First-principles data

* Cs4Na2Y2(O2)F10 (Fmmm): r2SCAN+rVV10 net magnetic moment μ 0.00 μ_B/atom
* (001) MgN2Zr surface (I41/amd, tetragonal): r2SCAN valence band maximum below the vacuum level 4.06 eV
* Al3H2NaO6 (R-3m, rhombohedral): a symmetry test for piezoelectricity max. harvester FoM e31,f²/ε 0.0 GPa, hydrostatic charge constant (d_h) 0.0 pC/N, maximum shear piezoelectric coefficient 0.0 pC/N, highest piezoelectric coupling k² for thickness-shear vibration 0.0 %
* SnGeO4 (Cmmm), temperature: 300: r2SCAN κ_ph ∥ c (300 K, BTE, r2SCAN) 37.96 W m-1 K-1
* Bi8Zr3Ti5O28 (P1): r2SCAN, on the structure from HSE06 ε_∞ (r2SCAN) 5.66
* Fe2RuSe3Te3 (Pmn21, orthorhombic): r2SCAN+rVV10 shear elastic modulus 86 GPa, Young's modulus (Y) 207 GPa
* ScHO (F-43m): HSE06 formation energy from the elements -2.31 eV atom⁻¹
* CaZr2N3 (C2/m): r2SCAN formation energy from the elements -1.82 eV atom⁻¹